According to DFT-PBEsol, the (100) surface of W2Ga5 [P4/mbm] (9.1 Å film) has a surface energy of 1.70 J/m2.
At the DFT-PBE level, the (112̄0) ordered Hg₀.₅Cd₀.₅ surface [R3̄m] (3.5 Å thick) shows a surface energy of 0.29 J/m2.
According to DFT-PBE, the (110) Al₃CoTi₂ surface [P4mm] (8.2 Å thick) (remark: doubtful: it includes the strain energy of another functional's geometry) has a surface energy of 1.67 J/m2.
According to SevenNet-0 (machine-learned potential), the (112̄0) 3R-calcium disilicide surface (3.8 Å thick) has a surface energy of 0.81 J/m2.
According to DFT-PBE, the (110) MoWTa surface [Fmm2] (3.9 Å thick) has a surface energy of 3.07 J/m2.
At the DFT (LDA) level, the (101̄0) Pb₃SeTe₂ surface [P3̄m1] (15.5 Å thick) (remark: doubtful: it includes the strain energy of another functional's geometry) shows a surface energy of 0.48 J/m2.
According to PET-OMat-S (machine-learned potential), the (010) VTiO₄ surface [Cmmm] (6.5 Å thick) has a surface energy of 0.36 J/m2.
At the DFT (LDA) level, the (001) surface of SnOS [P213] (11.5 Å film) shows a surface energy of 0.88 J/m2.